| formula | symmetry | functional | result |
|---|---|---|---|
| TiTe5 | Cm | r²SCAN+rVV10 | electron occupation of the 3d subshell per titanium atom 2.9; occupied Ti 3d band centre relative to the VBM -2.16 eV; electron occupation of the 5s subshell per tellurium atom 1.9; occupied Te 5s band centre relative to the VBM -11.44 eV; electron occupation of the 5p subshell per tellurium atom 4.1; occupied Te 5p band centre relative to the VBM -3.16 eV |
| KGaZrBr6 | P-31c | r²SCAN+rVV10 | electron occupation of the 4p subshell per bromine atom 5.4; occupied Br 4p band centre relative to the VBM -2.32 eV |
| Na3MoH8 | I-42m | r2SCAN meta-GGA | electron occupation of the 4d subshell per molybdenum atom 5.3; occupied Mo 4d band centre relative to the VBM -2.18 eV; electron occupation of the 1s subshell per hydrogen atom 1.3; occupied H 1s band centre relative to the VBM -2.66 eV |
| Rb4ScPu3Se8 | R-3m | r²SCAN+rVV10 | electron occupation of the 4p subshell per selenium atom 4.8; occupied Se 4p band centre relative to the VBM -2.55 eV |